DFT results

| crystal | symmetry | case | functional | remark | result |
|---|---|---|---|---|---|
| Rb2PtS2 | Immm | at 600 K | r²SCAN+rVV10 | - | lattice thermal conductivity (a) 3.6 W/(m K); lattice thermal conductivity (b) 0.98 W/(m K); lattice thermal conductivity (c) 1.0 W/(m K) |
| Mg3B7O13F | R3c | at 300 K | r2SCAN | - | lattice thermal conductivity 15 W/(m K); isotopically pure lattice thermal conductivity 15 W/(m K); lattice thermal conductivity in 100 nm grains 7.8 W/(m K); lattice thermal diffusivity 6.4 mm²/s; isochoric heat capacity 2.40 MJ/(m³ K); heat capacity weighted anharmonic linewidth percent of frequency 0.74 |
| MgZrPt2Bi2 | I-42d | at 300 K | r2SCAN | metallic, and in good metals electrons carry most of the heat; the lattice part leaves out scattering by electrons, so may be too high | lattice thermal conductivity 4.8 W/(m K); isotopically pure lattice thermal conductivity 4.9 W/(m K); lattice thermal conductivity in 100 nm grains 2.8 W/(m K); lattice thermal diffusivity 2.8 mm²/s; isochoric heat capacity 1.75 MJ/(m³ K); heat capacity weighted anharmonic linewidth percent of frequency 0.84 |
| SrAl2C2 | P-3m1 | at 600 K | r2SCAN | - | lattice thermal conductivity (a) 11 W/(m K); lattice thermal conductivity (b) 11 W/(m K); lattice thermal conductivity (c) 5.9 W/(m K) |